Computed values

| Formula | Space group | Case | Functional | Remark | Result |
|---|---|---|---|---|---|
| 4H-SiC | P63mc | Mg on Si's site next to interstitial C, on the quasi-cubic site of Si, net spin 0 μB at charge 0 and 1 μB at charge -1 | HISS | other motions may carry the capture; such barriers missed their lab check, and real ones can be far lower | Marcus capture barrier (electron capture at charge 0) 0.17 eV |
| monoclinic HfO2 | P2_1/c | Lu–vacancy complex (Lu_Hf–Va_O), O site with Hf coordination number 3 and average bond distance 2.08 Å, supercell moment 0 μB for charge -1, 1 μB for charge -2 | hybrid DFT (HSE06) | the pair isn't bound at some charges; from an extrapolated curve; such barriers missed their lab check, and real ones can be far lower | Marcus capture barrier (electron capture at charge -1) 0.14 eV |
| rutile TiO2 | P42/mnm | Tc on Ti's site, net spin 2 μB at charge +1 and 3 μB at charge 0 | DFT (r2SCAN) | depends on the cell's size; the host also self-traps holes; such barriers missed their lab check, and real ones can be far lower | Marcus capture barrier (hole capture at charge 0) 0.02 eV |
| ordered Hf0.5Zr0.5O2 | Pc | O self-interstitial, net magnetization 1 μB (q = +1), 0 μB (q = 0) | hybrid DFT (HSE06) | one charge is never the lowest (negative U); the carrier changes its orbital on the way; the host also self-traps holes; such barriers missed their lab check, and real ones can be far lower | Marcus capture barrier (hole capture at charge 0) 0.03 eV |